Within HSE06, Re on Ti's site in rutile TiO2 [P42/mnm] (charge 0, spin 3/2, about D2h symmetry, nucleus: Ti with 6 O at 1.92 to 2.00 Å, 2.99 Å from the atom with the most spin, mean of 2 alike) (remark: hardly checked against measurements for such a metal; much of the isotropic part may be the PAW potential's error; the orbital term is left out, and may be large) is found to have a ⁴⁷Ti principal hyperfine coupling constant (smallest in magnitude) of -2.06 MHz, an intermediate-magnitude principal value of the ⁴⁷Ti hyperfine tensor of -2.26 MHz, a ⁴⁷Ti hyperfine matrix eigenvalue with the largest absolute value of -2.40 MHz and a core-polarization contribution to the ⁴⁷Ti isotropic hyperfine coupling of 0.40 MHz.